r²SCAN predicts that Li4CuNI2 (Immm) has an atomic volume of 20.0 Å3/atom.